| formula | system | method | remark | result |
|---|---|---|---|---|
| surface step Rh(chd)* → Rh* + chd* on the Rh(100) surface | chd: 1,3-cyclohexadiene | harmonic transition-state theory on rev-vdW-DF2 | this method missed its lab check on barriers; the barrier may be far too high, as the path may not begin at the reactant's lowest pose; DFT didn't follow the whole path | log10 of the forward rate constant in s⁻¹ at 200 °C -3.0; log10 of the forward rate constant in s⁻¹ at 300 °C -0.1; log10 of the forward rate constant in s⁻¹ at 400 °C 1.9; log10 of the backward rate constant in site⁻¹ s⁻¹ at 300 °C and unit coverages -1.1 |
| the reaction HI* + F* → HF* + I* on Ru(0001) precovered with 11.8 F per nm² | 1.02 nm² cell | harmonic transition-state theory on optB88-vdW//rev-vdW-DF2 | the same calculation in rev-vdW-DF2 missed its lab check on clean surfaces' barriers; the barrier may be far too high, as the top wasn't joined to the reactant; a lower path, on which other bonds change too, may exist; no saddle, as the path falls straight to the products | log10 of the forward rate constant in s⁻¹ at 200 °C, per site at unit coverages 8.6; log10 of the forward rate constant in s⁻¹ at 300 °C, per site at unit coverages 9.2; log10 of the forward rate constant in s⁻¹ at 400 °C, per site at unit coverages 9.7 |
| the reaction H2* + F* → HF* + H* on Ir(211) precovered with 14.6 F per nm² | 1.09 nm² cell | harmonic transition-state theory on RPBE//rev-vdW-DF2 | the layer rearranges into a higher form than its reference, and a lower one may exist; the layer has a lower arrangement that the search missed; a lower minimum lies just before the saddle | log10 of the forward rate constant in s⁻¹ at 200 °C, per site at unit coverages 5.9; log10 of the forward rate constant in s⁻¹ at 300 °C, per site at unit coverages 6.4; log10 of the forward rate constant in s⁻¹ at 400 °C, per site at unit coverages 6.8 |
| H2O(ads) → OH(ads) + H(ads) on Mo(110) at an I precoverage of 6.2 nm⁻² | 1.12 nm² cell | harmonic transition-state theory on optB88-vdW//rev-vdW-DF2 | the same calculation in rev-vdW-DF2 missed its lab check on clean surfaces' barriers | log10 of the forward rate constant in s⁻¹ at 200 °C 7.2; log10 of the forward rate constant in s⁻¹ at 300 °C 8.1; log10 of the forward rate constant in s⁻¹ at 400 °C 8.8; log10 of the backward rate constant in site⁻¹ s⁻¹ at 300 °C and unit coverages -1.6 |